First-principles data

Crystal  Symmetry  Case  Method  Remark  Result  observed
orthorhombic zirconium diphosphide  Pnma, #62  -  r2SCAN meta-GGA  -  energy of formation -1.1 eV/atom  -
hexagonal AcGe3  P6_3/mmc, #194  -  r2SCAN meta-GGA  -  density 7.82 g/cm³; energy above competing phases 87 meV/atom; cohesive energy 4.24 eV/atom; states at Fermi level 0.41 per eV per atom  -
Sn2TeI2  Pnma  -  r2SCAN+rVV10  -  energy of formation -0.4 eV/atom  -
monoclinic HfNbO4 (21-1)  P2_1/c, #14  -  PET-MAD, on structures that it relaxed and DFT didn't  on (21−1), with the saddle 0.79 eV below the gas  barrier to splitting gaseous NH3 by a learned potential, which relaxed the structures 0.00 eV  -
monoclinic Li2MgB4C4  C2/m, #12  -  r2SCAN+rVV10  -  volume 8 Å³/atom  -
monoclinic Cu3PSe2S2  Pc, #7  -  r2SCAN meta-GGA  -  electronic permittivity by r2SCAN 9.99  -
tetragonal NaTiBi  I4/mmm, #139  -  r2SCAN+rVV10  -  volume 25 Å³/atom  -
monoclinic Mo3Ru2Ir2Zn3  C2/m, #12  -  r2SCAN meta-GGA  -  net moment 0.0 μB/atom  -
orthorhombic CaTi4SiN3  Pmma, #51  -  r2SCAN meta-GGA  -  shear modulus 46 GPa; Young's modulus 121 GPa  -
tetragonal barium peroxide  I4/mmm, #139  -  HSE06 hybrid DFT  -  theoretical least direct gap 3.72 eV; theoretical band gap with spin-orbit coupling 3.71 eV; density 5.66 g/cm³; energy above competing phases -205 meV/atom  density = 5.43 g/cm³ (tetragonal)
trigonal Li2Co12Ni7  P3m1, #156  -  r2SCAN meta-GGA  -  density 8.24 g/cm³; energy above competing phases 39 meV/atom; cohesive energy 4.38 eV/atom; states at Fermi level 0.64 per eV per atom  -
tetragonal Ta6Ni16Ge3As4 (101)  I4/mmm, #139  no spin  r2SCAN meta-GGA  -  surface energy 1.6 J/m2  -
cubic Mg2Pd6Be  Fm-3m, #225  -  r2SCAN meta-GGA  -  density 8.60 g/cm³; energy above competing phases 62 meV/atom; cohesive energy 4.03 eV/atom; states at Fermi level 0.48 per eV per atom  -
orthorhombic silver(I) molybdate (111)  Fddd, #70  -  r2SCAN meta-GGA  perhaps lowered by a distortion  surface energy 0.3 J/m2  -
orthorhombic Zn2I3F  Cmc2_1, #36  -  HSE06 hybrid DFT  -  theoretical band gap 4.5 eV  -
rhombohedral KTi5As6  R-3m, #166  -  r2SCAN meta-GGA  -  net moment 0.0 μB/atom  -